Crystal, Symmetry, experimental value, Functional, Remark, E_form [eV atom⁻¹]
C16H48Ge4Ga2P2, P-1, -, r²SCAN+rVV10, -, -0.17
YScCTe, P63mc, -, PET-OMAD-S (machine-learned potential), -, -0.93
HgCdTe2, R3m, -, GGA-PBEsol, -, -0.26
VNi3, P63/mmc, -, OFR2, doubtful: it includes the strain energy of another functional's geometry, -0.24
Ti3CrN4, R-3m, -, GGA-PBEsol, -, -1.61
In5Au2SnSb, Imm2, -, r²SCAN, -, -0.13
NaC (disodium acetylide), I41/acd, formation enthalpy = 4.1 kcal/mol for Na2C2, PET-OMat-S (machine-learned potential), -, 0.15
Al2TaC2, C2/c, -, vdW-DF-cx, doubtful: it includes the strain energy of another functional's geometry, 0.00
Ta3Rh3Cu4, P3m1, -, MACE-MPA-0 (machine-learned potential), -, 0.12
PuIn2, Cmmm, -, optB86b-vdW, not the ground state; doubtful: it includes the strain energy of another functional's geometry, -0.26
Ga2Te5 (digallium pentatelluride), Cmc21, -, r²SCAN+rVV10, -, -0.28
CoRu6, R-3m, -, MACE-MPA-0 (machine-learned potential), -, 0.15
YTi2Ge4, Immm, -, GGA-PBEsol, -, -0.57
TlSiP, R3m, -, PET-OMat-S (machine-learned potential), -, 0.19
Ru7RhNi2, P3m1, -, LDA, doubtful: it includes the strain energy of another functional's geometry, 0.08
PtCu8, I4/mmm, -, GGA-PBEsol, -, -0.06
RaAgSCl, P4/nmm, -, GGA-PBEsol, -, -1.41
Ag2ZnSiO4, C2/m, -, RPA@r²SCAN, -, -1.53
Bi3AsS3, P21/m, -, HSE, -, -0.21
Pt2Ag, Cmmm, -, r²SCAN, -, 0.03
C5OsSe5, C2/c, -, r²SCAN+rVV10, -, 1.00
InGeS3, C2/m, -, rev-vdW-DF2, -, -0.46
Cd6S5Te, C2, -, r²SCAN, -, -0.77
Ga6O, R-3m, -, GAM, doubtful: it includes the strain energy of another functional's geometry, -0.31